Simulation summary

triclinic perovskite bismuth nickel oxide by r2SCAN+U => volume 12 A^3/atom
Mo1 O5 Zn3 (space group P1) by r2SCAN => volume 12 A^3/atom